ScInTe2 (space group R3m)
functional: DFT (PBEsol)
lattice constant a: 4.097 Å
lattice constant c: 24.13 Å
density: 5.894 g/cm³
mean distance to the nearest neighbour: 3.011 Å
mean distance from Te to its 3 nearest neighbours: 2.912 Å

NbAu<sub>4</sub>Ag (space group P4/mmm, No. 123)
functional: GAM
volume: 19 Å³ per atom

CdAlPd<sub>2</sub> (space group Fm-3m, No. 225)
functional: optB86b-vdW
calculated band gap: 0.0 eV

ordered Hf<sub>0.5</sub>Zr<sub>0.5</sub>Ge (space group P2<sub>1</sub>/m, No. 11), 4/4 superlattice
functional: vdW-DF3-opt1
calculated band gap: 0.0 eV

Ni<sub>4</sub>InSb (space group F-43m, No. 216)
functional: MACE-MPA-0 (machine-learned potential)
volume: 14 Å³ per atom

galena (PbS) (space group Fm-3m)
functional: RPA@r2SCAN
formation energy: -0.7 eV per atom
expt.: formation enthalpy = -100.4 kJ/mol (298 K)

Y4PTeSe2 (space group P2/m)
functional: DFT (PBEsol)
formation energy: -1.7 eV per atom

BaSrMg2P2H2 (space group P3m1), 1 + 1 superlattice
functional: DFT (PBEsol)
electron effective mass: 0.33 electron masses

Cr<sub>4</sub>CoNiB<sub>4</sub> (space group Pmmn, No. 59), 2/2 superlattice
functional: DFT (PBEsol)
formation energy: -0.4 eV per atom

TiMoCu (space group P4/nmm, No. 129)
functional: SevenNet-l3i5 (machine-learned potential)
bulk modulus: 144 GPa

ordered Ta<sub>0.5</sub>Nb<sub>0.5</sub>S<sub>2</sub> (space group R3m, No. 160), 1/1 superlattice
functional: r2SCAN+rVV10
density of states within about 0.4 eV of the Fermi level: 0.542 states/eV per atom

YNi2SiGe (space group P4/nmm), 1 + 1 superlattice
functional: DFT (r2SCAN)
density of states within about 0.4 eV of the Fermi level: 0.506 states/eV per atom